Computed values

spinel CoCr2O4 by r²SCAN+U -> stabilisation of the most favourable collinear or non-collinear magnetic structure with respect to FM 50 meV per magnetic atom